Calculated properties

## NbMoS₄ (niobium molybdenum sulfide) in P6̄m2, vanadium atom occupying a niobium lattice site, 1 in every 4 substituted
r²SCAN+rVV10 results
density of states within about 0.4 eV of the Fermi level: 0.224 states/eV per atom
spin polarisation near the Fermi level: -8.41 %
net spin moment of the cell: 2.155 μB
largest spin moment on one atom: 1.291 μB

## 4Hb-TaSe2 in P63/mmc, sheet, 3 layers
LDA results
work function: 5.01 eV

## rhombohedral perovskite AlBiO₃, (112̄0) face, 5.4 Å thick layer
MACE-MPA-0 (machine-learned potential) results
surface energy: 0.47 J/m²

## NbW₃ intermetallic in P4/mmm, neutral niobium-on-tungsten antisite defect (Nb_W) (next to 8 W), Nb-rich environment, 32 atoms per supercell
r2SCAN results
formation energy: -0.08 eV

## L10 AuAg in P4/mmm, (110) surface, 12.3 Å film
PBE results
density of states within about 0.2 eV of the Fermi level: 0.304 states/eV per atom

## rocksalt scandium monosulphide in Fm3̄m, (110) face, 9.1 Å thick layer
LDA results
density of states within about 0.2 eV of the Fermi level: 0.763 states/eV per atom

## c-boron nitride, (110) face, 7.6 Å thick layer
LAK results
calculated band gap: 3.32 eV
experimental value: bulk BN (cubic, F-43m): band gap 6.1 eV

## BeNi intermetallic, slab model of the (110) surface, roughly 11 Å in thickness, outermost Be sites occupied by Ti
PBEsol results
mean distance to the nearest neighbour: 2.242 Å
height between the outermost atoms: 10.49 Å
distance from a replaced site to the nearest atom of the rest of the film: 2.370 Å

## Ga2Al3P2As3 in Cm, neutral Ga vacancy (next to 1 As and 3 P), 30-atom cell
PBE results
remark: doubtful: the moment doesn't fit the electron count, so bands are partly filled on this k-mesh
net spin moment of the cell: 1.359 μB
largest spin moment on one atom: 0.154 μB

## ordered Ge₀.₂₅Si₀.₇₅ in P3m1, phosphorus atom occupying a silicon lattice site (P_Si) (site 8 of 12), 1 in every 48 substituted
PBEsol results
lattice constant a: 3.867 Å
lattice constant c: 25.41 Å
mean distance from the doped site to its 4 nearest neighbours: 2.350 Å
change in volume per atom: -0.270 %

## LaPd₂Zn intermetallic in P6₃/mmc, neutral carbon at an interstitial site (Cᵢ), periodic cell with 32 atoms
LAK results
density of states within about 0.4 eV of the Fermi level: 0.405 states/eV per atom

## ZrWC₂ (zirconium tungsten carbide) in P6̄m2
PBEsol results
density of states within about 0.2 eV of the Fermi level: 0.642 states/eV per atom
mean Fermi velocity: 3.099 10⁵ m/s

## LuY₃O₃S₃ in Pm
PBEsol results
electron effective mass: 0.84 electron masses

## cadmium dichloride in R3̄m, nanosheet, 5-layer stack
PBE+D3(BJ) results
cleavage energy: 0.20 J/m²

## Ba2AlSb in Amm2, (010) surface, 10.5 Å film
PBE+D3 results
density of states within about 0.2 eV of the Fermi level: 0.927 states/eV per atom

## rocksalt lutetium monoselenide in Fm3̄m
PBE results
density of states within about 0.2 eV of the Fermi level: 0.453 states/eV per atom
mean Fermi velocity: 8.950 10⁵ m/s

## Hf₂ZrMoO₈ (hafnium zirconium molybdenum oxide) in Amm2, neutral oxygen vacancy (V_O) (site 3 of 6), periodic cell with 24 atoms
PBE0@PBE results
calculated gap between filled and empty levels: 2.850 eV
net spin moment of the cell: 4 μB
largest spin moment on one atom: 1.631 μB

## FeNi₃S₄ (iron nickel sulfide), nanosheet
PBE results
remark: doubtful: the cell and its end members may not have kept one structure
energy of mixing from FeS and NiS as such sheets: -25.32 meV/atom

## MgZr3, (111) film, about 10 Å thick, with Sn for the outermost Mg
PBE results
work function: 4.08 eV

## CaMgH₄ (calcium magnesium hydride) in P2₁/m
PBE results
shortest distance between two atoms: 1.907 Å

## HfTiO4 in Pmc21
MS2 results
calculated widest gap near the Fermi level: 3.167 eV
calculated gap between filled and empty levels: 3.167 eV
experimental value: HfTiO4 (orthorhombic, Pbcn): optical gap 3.42 eV (film, as deposited, indirect allowed transition, XPS Hf:Ti 0.48:0.52, optical absorption)

## Sn2Sb2SeTe4 in Cm
r2SCAN results
density: 5.915 g/cm³
mean distance to the nearest neighbour: 2.865 Å
lattice constant a: 13.90 Å
lattice constant b: 6.177 Å
lattice constant c: 9.790 Å
β of the conventional cell: 134.4 °

## chalcopyrite CdGeAs2 in I-42d, (110) surface, 6.3 Å film
PBEsol+D3(BJ) results
remark: doubtful: it includes the strain energy of another functional's geometry
surface energy: 0.89 J/m²

## RuCuAl₄ intermetallic in R3̄m
PET-OMat-S (machine-learned potential) results
remark: without LO-TO splitting
highest zone-center phonon: 306 cm⁻¹